First-principles data

We ran r2SCAN+U on Zn3CoAl8O16 (P-4m2) and found that its u_rms,∥c(O, 298 K) is 0.062 Å and its root-mean-square displacement of oxygen perpendicular to the c axis at 298 K is 0.061 Å. We ran r²SCAN on KCr3S5 (C2/m) and found that its r.m.s. amplitude of vibration of potassium parallel to the a axis at 298 K is 0.148 Å, its root-mean-square displacement of potassium atoms along b at 298 K is 0.122 Å, its u_rms,∥c(K, 298 K) is 0.143 Å, its r.m.s. amplitude of vibration of chromium parallel to the a axis at 298 K is 0.081 Å, its root-mean-square displacement of chromium atoms along b at 298 K is 0.070 Å and its u_rms,∥c(Cr, 298 K) is 0.076 Å. We ran r²SCAN on KLiSO4 (P31c) and found that its u_rms,∥c(O, 298 K) is 0.177 Å and its root-mean-square displacement of oxygen perpendicular to the c axis at 298 K is 0.158 Å. When Ag3VSeS3 (R3m) is calculated with r2SCAN+rVV10, the u_rms,∥c(S, 298 K) is 0.165 Å and the root-mean-square displacement of sulfur perpendicular to the c axis at 298 K is 0.149 Å. We ran r²SCAN on stannite-type copper magnesium tin selenide and found that its u_rms,∥c(Se, 298 K) is 0.109 Å and its root-mean-square displacement of selenium perpendicular to the c axis at 298 K is 0.110 Å. When BiCu2O2(PO4) (Pnma) is calculated with r²SCAN, the r.m.s. amplitude of vibration of bismuth parallel to the a axis at 298 K is 0.080 Å, the root-mean-square displacement of bismuth atoms along b at 298 K is 0.087 Å, the u_rms,∥c(Bi, 298 K) is 0.080 Å, the r.m.s. amplitude of vibration of copper parallel to the a axis at 298 K is 0.093 Å, the root-mean-square displacement of copper atoms along b at 298 K is 0.071 Å and the u_rms,∥c(Cu, 298 K) is 0.081 Å. We ran r²SCAN on Sc2Rh4ZnGa (P4/mmm) and found that its u_rms,∥c(Ga, 298 K) is 0.074 Å and its root-mean-square displacement of gallium perpendicular to the c axis at 298 K is 0.072 Å. We ran r²SCAN on BeSeO3·H2O (P212121) and found that its r.m.s. amplitude of vibration of selenium parallel to the a axis at 298 K is 0.091 Å, its root-mean-square displacement of selenium atoms along b at 298 K is 0.088 Å, its u_rms,∥c(Se, 298 K) is 0.094 Å, its r.m.s. amplitude of vibration of oxygen parallel to the a axis at 298 K is 0.126 Å, its root-mean-square displacement of oxygen atoms along b at 298 K is 0.110 Å and its u_rms,∥c(O, 298 K) is 0.114 Å. We ran r2SCAN+rVV10 on Sr3Bi2Te2S4 (R-3m) and found that its u_rms,∥c(Sr, 298 K) is 0.100 Å, its root-mean-square displacement of strontium perpendicular to the c axis at 298 K is 0.091 Å, its u_rms,∥c(Bi, 298 K) is 0.132 Å, its root-mean-square displacement of bismuth perpendicular to the c axis at 298 K is 0.111 Å, its u_rms,∥c(Te, 298 K) is 0.116 Å and its root-mean-square displacement of tellurium perpendicular to the c axis at 298 K is 0.105 Å. We ran r²SCAN on SrZrTeO6 (P-31c) and found that its u_rms,∥c(O, 298 K) is 0.099 Å and its root-mean-square displacement of oxygen perpendicular to the c axis at 298 K is 0.092 Å. We ran r2SCAN+rVV10 on CsLi2Cl3 (Pbcn) and found that its r.m.s. amplitude of vibration of cesium parallel to the a axis at 298 K is 0.179 Å, its root-mean-square displacement of cesium atoms along b at 298 K is 0.183 Å, its u_rms,∥c(Cs, 298 K) is 0.162 Å, its r.m.s. amplitude of vibration of lithium parallel to the a axis at 298 K is 0.150 Å, its root-mean-square displacement of lithium atoms along b at 298 K is 0.168 Å and its u_rms,∥c(Li, 298 K) is 0.161 Å. We ran r2SCAN+rVV10 on BaSrNI (R-3m) and found that its u_rms,∥c(I, 298 K) is 0.107 Å and its root-mean-square displacement of iodine perpendicular to the c axis at 298 K is 0.114 Å. When ordered Ba0.5Ca0.5Fe2O4 (P-31m) is calculated with r2SCAN+U, the u_rms,∥c(Ba, 298 K) is 0.087 Å, the root-mean-square displacement of barium perpendicular to the c axis at 298 K is 0.115 Å, the u_rms,∥c(Ca, 298 K) is 0.072 Å, the root-mean-square displacement of calcium perpendicular to the c axis at 298 K is 0.084 Å, the u_rms,∥c(Fe, 298 K) is 0.081 Å and the root-mean-square displacement of iron perpendicular to the c axis at 298 K is 0.074 Å. When TbCrO3 (Pnma) is calculated with r2SCAN+U, the r.m.s. amplitude of vibration of terbium parallel to the a axis at 298 K is 0.059 Å, the root-mean-square displacement of terbium atoms along b at 298 K is 0.063 Å, the u_rms,∥c(Tb, 298 K) is 0.064 Å, the r.m.s. amplitude of vibration of chromium parallel to the a axis at 298 K is 0.052 Å, the root-mean-square displacement of chromium atoms along b at 298 K is 0.052 Å and the u_rms,∥c(Cr, 298 K) is 0.053 Å. We ran r²SCAN on YNiGa4 (Cmcm) and found that its r.m.s. amplitude of vibration of yttrium parallel to the a axis at 298 K is 0.077 Å, its root-mean-square displacement of yttrium atoms along b at 298 K is 0.076 Å, its u_rms,∥c(Y, 298 K) is 0.100 Å, its r.m.s. amplitude of vibration of nickel parallel to the a axis at 298 K is 0.077 Å, its root-mean-square displacement of nickel atoms along b at 298 K is 0.078 Å and its u_rms,∥c(Ni, 298 K) is 0.085 Å. We ran r²SCAN on NaBa3SbO6 (R-3c) and found that its u_rms,∥c(O, 298 K) is 0.088 Å and its root-mean-square displacement of oxygen perpendicular to the c axis at 298 K is 0.094 Å. When CoMn2Ti2S8 (C2/m) is calculated with r²SCAN, the r.m.s. amplitude of vibration of titanium parallel to the a axis at 298 K is 0.110 Å, the root-mean-square displacement of titanium atoms along b at 298 K is 0.110 Å, the u_rms,∥c(Ti, 298 K) is 0.104 Å, the r.m.s. amplitude of vibration of sulfur parallel to the a axis at 298 K is 0.092 Å, the root-mean-square displacement of sulfur atoms along b at 298 K is 0.086 Å and the u_rms,∥c(S, 298 K) is 0.088 Å. We ran r2SCAN+rVV10 on SrCuScTe2Se (Cmcm) and found that its r.m.s. amplitude of vibration of selenium parallel to the a axis at 298 K is 0.091 Å, its root-mean-square displacement of selenium atoms along b at 298 K is 0.097 Å and its u_rms,∥c(Se, 298 K) is 0.090 Å. When NaPdPS4 (I4/mcm) is calculated with r²SCAN, the u_rms,∥c(Na, 298 K) is 0.250 Å, the root-mean-square displacement of sodium perpendicular to the c axis at 298 K is 0.185 Å, the u_rms,∥c(Pd, 298 K) is 0.084 Å, the root-mean-square displacement of palladium perpendicular to the c axis at 298 K is 0.139 Å, the u_rms,∥c(P, 298 K) is 0.091 Å and the root-mean-square displacement of phosphorus perpendicular to the c axis at 298 K is 0.138 Å. When Sr3Cu2Fe2O5Se2 (I4/mmm) is calculated with r²SCAN, the u_rms,∥c(O, 298 K) is 0.108 Å, the root-mean-square displacement of oxygen perpendicular to the c axis at 298 K is 0.093 Å, the u_rms,∥c(Se, 298 K) is 0.098 Å and the root-mean-square displacement of selenium perpendicular to the c axis at 298 K is 0.088 Å. When 1T-cobalt ditelluride is calculated with r2SCAN+rVV10, the u_rms,∥c(Co, 298 K) is 0.101 Å, the root-mean-square displacement of cobalt perpendicular to the c axis at 298 K is 0.091 Å, the u_rms,∥c(Te, 298 K) is 0.102 Å and the root-mean-square displacement of tellurium perpendicular to the c axis at 298 K is 0.092 Å. We ran r²SCAN on β-thulium pyrosilicate and found that its r.m.s. amplitude of vibration of oxygen parallel to the a axis at 298 K is 0.080 Å, its root-mean-square displacement of oxygen atoms along b at 298 K is 0.094 Å and its u_rms,∥c(O, 298 K) is 0.086 Å. We ran r2SCAN+U on FeSn(BO3)2 (P-1) and found that its r.m.s. amplitude of vibration of iron parallel to the a axis at 298 K is 0.071 Å, its root-mean-square displacement of iron atoms along b at 298 K is 0.071 Å, its u_rms,∥c(Fe, 298 K) is 0.072 Å, its r.m.s. amplitude of vibration of tin parallel to the a axis at 298 K is 0.058 Å, its root-mean-square displacement of tin atoms along b at 298 K is 0.057 Å and its u_rms,∥c(Sn, 298 K) is 0.062 Å. When Ba2GeSe4 (Ama2) is calculated with r2SCAN+rVV10, the r.m.s. amplitude of vibration of barium parallel to the a axis at 298 K is 0.152 Å, the root-mean-square displacement of barium atoms along b at 298 K is 0.144 Å, the u_rms,∥c(Ba, 298 K) is 0.147 Å, the r.m.s. amplitude of vibration of germanium parallel to the a axis at 298 K is 0.112 Å, the root-mean-square displacement of germanium atoms along b at 298 K is 0.123 Å and the u_rms,∥c(Ge, 298 K) is 0.116 Å.